Crystal, Case, Functional, Remark, Shortest edge of the pseudocubic cell [Å], Middle edge of the pseudocubic cell [Å], Longest edge of the pseudocubic cell [Å]
"ZrO2 + 6.25 at.% Lu (cation basis), orthorhombic Pbca, antipolar, with 1.56% of O sites empty to balance the dopant charge", "in-plane lattice fixed to the polar phase's (111) plane at +2% biaxial strain, most stable orientation of this phase, one Zr30Lu2O63 special quasirandom structure", r2SCAN+rVV10, not checked against measurements, 5.093, 5.149, 5.303
"antipolar HfO2 (Pbca, No. 61) with 3.12% N occupancy of the anion positions and 1.56% of the O positions unoccupied to compensate", "in-plane lattice fixed to that of the (111)-oriented polar phase under 0% biaxial strain, own lowest-energy orientation, Hf32O61N2 supercell", DFT (LDA), not checked against measurements, 4.958, 5.028, 5.174
monoclinic (P21/c) Hf0.5Zr0.5O2 with Mg on 3.12% of the cation sites and Ta on 6.25% of the cation sites, "stress-free, one quasi-random Zr15Hf14Ta2MgO64 cell", DFT-HSE06, not checked against measurements, 5.123, 5.171, 5.305
Sn-doped polar orthorhombic ZrO2 (Pca2₁) with Sn on 6.25% of cation sites, "in-plane lattice fixed to the polar phase's (111) plane at 0% biaxial strain, most stable orientation of this phase, one Zr30Sn2O64 special quasirandom structure", DFT-PBEsol, not checked against measurements, 5.045, 5.070, 5.266
antipolar orthorhombic (Pbca) Hf0.5Zr0.5O2 with Lu on 6.25% of the cation sites and compensating vacancies on 1.56% of the O sites, "clamped to the polar phase's (001) plane at +2% biaxial strain, in its own lowest orientation, one quasi-random Hf15Zr15Lu2O63 cell", DFT-PBEsol, not checked against measurements, 4.943, 5.146, 5.353
"ZrO2 + 6.25 at.% Ca (cation basis), orthorhombic Pbca, antipolar, with 3.12% of O sites empty to balance the dopant charge", "in-plane lattice fixed to the polar phase's (001) plane at -2% biaxial strain, most stable orientation of this phase, one Zr30Ca2O62 special quasirandom structure", DFT-PBEsol, not checked against measurements, 4.977, 5.102, 5.285
antipolar orthorhombic (Pbca) HfO2 with Nd on 6.25% of the cation sites and compensating vacancies on 1.56% of the O sites, "clamped to the polar phase's (001) plane at 0% biaxial strain, in its own lowest orientation, one quasi-random Hf30Nd2O63 cell", DFT-r2SCAN, not checked against measurements, 5.054, 5.094, 5.275